Computed values

| crystal | space group | method | remark | result |
|---|---|---|---|---|
| PSeBr | No. 160 | rev-vdW-DF2 | - | volume 24.1 Å³/atom |
| RbKAuAs | No. 40 | PET-OMAD-S (machine-learned potential) | without LO-TO splitting | top optical phonon 209 cm-1 |